Within PBEsol, Cs4KCuO2Se in P4/mmm, #123 (remark: doubtful) is found to have a hole effective mass (harmonic mean over directions) of 2.013 m_e. Ta3TiW4 in P4/mmm was studied in LAK, where its average DOS within approximately ±0.2 eV of the Fermi level equals 1.029 states/eV per atom.